Task: estimate the MACE-MPA-0 (machine-learned potential) result for MnP2FeO6 (R3, rhombohedral) ((0001) plane strained biaxially by -1%) (remark: doubtful: it relaxed to a cell whose proportions differ from the given one's by over 8%).
Answer: volume 19 Å³ per atom

Q: What does DFT-LDA give for SnSi3CGe3 (Cm, monoclinic)?
A: The density of states within about 0.2 eV of the Fermi level is 0.183 states/eV per atom.

Task: estimate the GGA-PBEsol result for Zr2FeBiTe2 (P-4m2) (-1.5% biaxial strain in the (001) plane).
Answer: volume 22 Å³ per atom

Q: What does PW91 give for CoCu3Al5 (P2/m, monoclinic) (at a pressure of 6 GPa)?
A: The net moment is 0.0 μB per atom.